compound & symmetry & system & method & remark & result \\
\hline
amorphous oxide with a metal composition of In:Ga:Zn = 2:1:1 & - & Ga atom (with a share of the trapped electrons; neighbours O at 1.86 and 1.90 Å; H at 1.99 Å; nearest metal Ga at 2.48 Å; 1.99 Å from the defect) at an O vacancy holding one H (charge -1; as H on metal; the missing O was bonded to 1 In, 1 Ga and 1 Zn; nearest metals Zn at 1.9 Å, In at 2.2 Å, Ga at 2.4 Å, Ga at 3.0 Å and Ga at 3.4 Å) & HSE06 on r²SCAN geometries & such values missed their lab check; a learned potential made the glass; metals trap two of the electrons, and in HSE06 such forms are almost never as stable as charge +1; includes a lasting rearrangement of the glass & ⁷¹Ga C_Q 40.1 MHz; quadrupolar asymmetry parameter η$_{Q}$ 0.80 \\
the gas-phase dissociation Ir(acac) → Ir + acac & - & acac: acetylacetonato & ωB97M-V//ωB97X-D3(BJ) & not checked against measurements; includes a large, rough spin-orbit shift & bond dissociation energy at 0 K 3.09 eV \\
third intermediate in the aqueous cleavage of the B-N bond of B(NH2)(OH)-NHB(NH2)2 (a cluster model of boron nitride) by acid hydrolysis with H3O⁺ & - & 3 further explicit waters, etchant at 1 mol/L, associative path; at this point: adduct & B3LYP-D4/C-PCM & - & internuclear distance of the scissile B–N bond to the leaving group 1.608 Å \\
isolated neutral He–Zn atom pair & - & lowest electronic state found, spin-unrestricted & scalar-relativistic r²SCAN & - & N$_{α}$ − N$_{β}$ at R = 0.05 Å 2; N$_{α}$ − N$_{β}$ at R = 0.07 Å 2; N$_{α}$ − N$_{β}$ at R = 0.1 Å 2; N$_{α}$ − N$_{β}$ at R = 0.125 Å 2; N$_{α}$ − N$_{β}$ at R = 0.15 Å 2; N$_{α}$ − N$_{β}$ at R = 0.2 Å 2 \\
cyclo[C(CH$_{2}$CH$_{3}$)CH$_{2}$CH$_{2}$CHCH]/NiSi$_{2}$(111) adsorption system (Si-terminated surface) & - & - & rev-vdW-DF2 & this method missed its lab check & formation energy referenced to gas-phase CH$_{4}$ and H$_{2}$ 5.12 eV \\
gas-phase formation of BH(CH$_{3}$)$_{2}$ and BH$_{2}$CH$_{3}$ from B(CH$_{3}$)$_{3}$ and BH$_{3}$ via ligand exchange & - & - & ωB97X-D3(BJ) & - & 298 K reaction entropy at 1 bar 29.5 J/(mol K); ΣZPE(products) − ΣZPE(reactants) 3.3 kJ/mol \\
c-silicon & - & substitutional niobium, net spin 1 μB at charge 0 and 2 μB at charge -1 & DD-r²SCAN & such values missed their lab check & full width at half maximum of the emission band at 0 K for electron capture at charge 0 0.07 eV; 0 K emission peak width (FWHM) for capture of a VBM hole by the -1 charge state 0.07 eV \\
solid Au(CNtBu)(CF3) (CF3 has SMILES F[C-](F)F) & - & molecular crystal, space group P21/c, 8 formula units per primitive cell, an ordered model of a disordered crystal & r²SCAN-D4//rev-vdW-DF2 & the same calculation in rev-vdW-DF2 missed its lab check on differences between like compounds; the crystal's structure is less sure, from a coarse mesh & magnitude of the static lattice energy (vibrations neglected) 110.2 kJ/mol; Δ$_{sub}$H at 298 K (approximated by static Δ$_{sub}$E − 2RT) 105.3 kJ/mol; DFT-D4 dispersion term in the electronic sublimation energy 40.9 kJ/mol \\
SiH2(NEt2)2 adsorbed on chlorinated monoclinic HfO2(-111), with 2.3 terminal Cl and 6.9 bridging Cl per nm² & - & coverage 0.57 per nm², intact & RPBE-D3//r²SCAN+rVV10 & not checked against measurements & adsorption energy E$_{ads}$ (negative = exothermic) -0.66 eV \\
dried a-SiO$_{2}$ slab with a free OH coverage of 1.4 nm⁻² and strained Si exposed at the surface & - & surface Si atom (bonded to 3 O, and to C of the adsorbate; 1.4 Å below the adsorbate-free surface's top heavy atom) beside reacted HfCp2Me2 (split into C11H13Hf (on O) and CH3 (on Si)), coverage 0.69 per nm² & r²SCAN on r²SCAN+rVV10 geometries & one small patch, and a learned potential made the glass; the surface is metastable, as it has a lower form; other products may be lower & ground-state Bader charge of Si 3.11 e; final-state partial charge on Si from Bader analysis, including the charge of the core hole 2.95 e \\
isolated Ru adatom on a pseudomorphic Pd monolayer on Cu(100) & - & - & PBEsol & not checked against measurements; the adatom is metastable, as it's lower once it enters or rearranges the surface; the adatom is partly embedded, or the surface buckles under it; probably depends on the cell's size; the added element's arrangement is assumed & minimum activation energy for surface diffusion by hopping 0.675 eV; adatom–surface atom exchange barrier, E$_{ex}$ 0.829 eV \\
MgO & Fm-3m & interstitial Pt & HSE06 & a lower state may be missing; a further charge may be stable; this method missed its lab check & lowest value of q among the stable charge states 0.00 e \\
W(C$_{6}$H$_{6}$)(CO) + CO dissociation channel of the isolated W(C$_{6}$H$_{6}$)(CO)$_{2}$ molecule & - & - & r²SCAN-D4//ωB97X-D3(BJ) & not checked against measurements & bond dissociation energy at 0 K 2.78 eV \\
gas-phase reaction Hf(CH3O)(MeCp)2(CH3) + SiH(NH2)3 → HfH(CH3O)(MeCp)2 + Si(CH3)(NH2)3 & - & second reactant: a molecular model of a hydride on nitride; surface modeled: silicon nitride & ωB97M-V//ωB97X-D3(BJ) & not checked against measurements & ΔH‡(298 K) relative to separated reactants on the singlet surface 90.5 kJ/mol \\
Cl⁻ formation from gaseous WClBr by electron-induced ion-pair dissociation, leaving WBr⁺ & - & - & PBE0-D3(BJ)//ωB97X-D3(BJ) & not checked against measurements; a ground state's spin is unsure & thermochemical threshold at 0 K 8.81 eV \\
aqueous reaction between HF and Si(OH)$_{3}$-C(SiH$_{3}$)$_{3}$ (a cluster analogue of SiC or SiCO) that breaks the Si–C linkage & - & 3 further explicit waters, etchant at 1 mol/L, associative path & LC-ωPBE-D3(BJ)/SMD//B3LYP-D4 & this method missed its lab check; rough, as its top isn't a saddle & Gibbs free energy barrier at 25 °C (largest rise from the reactants or any preceding minimum) 122.1 kJ/mol; log10 k (Eyring, per bond, k in s⁻¹, 25 °C, 1 M etchant) -8.6 \\